elemental silicon, S_Si-V_Si associate, charge -1, spin 1/2, about Cs symmetry, nucleus: S with 3 Si at 2.31 Å, part of the defect, 3.76 Å from the atom with the most spin by PBEsol on HSE06 geometries (remark: not a gapped ground state in this method; sensitive to the k-mesh; rough, as it's sensitive to the k-mesh; the isotropic part lacks core polarization) → isotropic ³³S hyperfine constant 38.7 MHz, anisotropic ³³S hyperfine parameter b (A∥ = a + 2b) -0.15 MHz